Calculated properties

We ran MGGAC on carbon disulfide (P42/mnm, #136) (at 2 gigapascals) and found that its electron effective mass m* is 0.96 m0.
We ran PBEsol on LaLu2TaO7 (Cmcm, #63) (remark: doubtful) and found that its electron effective mass m* is 1.09 m0.